formula; symmetry; method; energy width ΔE of the hyperbolic window [eV]; mean imaginary dielectric constant ε₂ due to interband transitions at wavelengths of 800 to 2500 nm
TaNb14Rh; Cmmm; r2SCAN meta-GGA; 0.00; 44